Simulation summary

transition-state theory on rev-vdW-DF2//r²SCAN+rVV10 run on amorphous SiO2 surface bearing 4.1 OH groups per nm², reaction O-[C4H12NSi]* + Ru(acac)3 → O-Ru(acac)2* + [C4H12NSi]acac (Ru(acac)3 = tris(acetylacetonato)ruthenium) at a full inhibitor layer of bis(dimethylamino)dimethylsilane (bound by SiMe2(NMe2)2 + H* → SiC4H12N* + C2H7N; 2.1 per nm²), lateral cell area 1.45 nm², under 10 Pa of gas (remark: not checked against measurements; a higher saddle may lie on the way; crowded by its periodic images; one patch of a glass that a learned potential made; the slab has a lower form; with estimated vibrations) finished: log10 of the rate constant of the reaction from the adsorbed state in s⁻¹ (250 °C) = -27.5
transition-state theory on HSE06-D3(BJ)//r²SCAN+rVV10 run on amorphous HfO2 surface bearing 6.7 OH groups per nm², reaction O-[C4H12NSi]* + Hf(MeCp)2Me(OMe) → O-Hf(MeCp)2(OMe)* + [C4H12NSi]Me (Hf(MeCp)2Me(OMe) = methoxo(methyl)bis(methylcyclopentadienyl)hafnium) at a full inhibitor layer of bis(dimethylamino)dimethylsilane (bound by SiMe2(NMe2)2 + H* → SiC4H12N* + C2H7N; 1.7 per nm²), lateral cell area 1.19 nm², under 10 Pa of gas (remark: not checked against measurements; from a constrained structure, not a true saddle; one patch of a glass that a learned potential made; other bonds change too; with estimated vibrations) finished: log10 of the rate constant of the reaction from the adsorbed state in s⁻¹ (250 °C) = -28.1
transition-state theory on rev-vdW-DF2//r²SCAN+rVV10 run on pristine Ru(0001), reaction [CHO2]* + HfCp(NMe2)3 → NMe2* + [CHO2]Hf(C5H5)(NMe2)2* (HfCp(NMe2)3 = (cyclopentadienyl)tris(dimethylamido)hafnium) at a full inhibitor layer of HCOOH (bound by HCOOH → CHO2* + ½ H2; 7.6 per nm²), lateral cell area 1.57 nm², under 10 Pa of gas (remark: not checked against measurements; a surface atom is drawn up, over an unknown barrier; from a constrained structure, not a true saddle; its electronic state is in doubt; with estimated vibrations) finished: log10 of the rate constant of the reaction from the adsorbed state in s⁻¹ (250 °C) = -32.7
transition-state theory on ωB97M-V//r²SCAN+rVV10 run on β-Si3N4(0001) with mixed OH/NH termination (6.0 and 6.0 groups per nm², respectively), reaction O-H* + Mo(NtBu)2(NMe2)2 → O-Mo(NtBu)(NHtBu)(NMe2)2* (Mo(NtBu)2(NMe2)2 = bis(tert-butylimido)bis(dimethylamido)molybdenum), lateral cell area 1.50 nm², under 10 Pa of gas (remark: r2SCAN+rVV10 missed its lab check on sticking probabilities; a lower path may exist; the slab has a lower form; with estimated vibrations) finished: log10 of the rate constant of the reaction from the adsorbed state in s⁻¹ (250 °C) = 5.0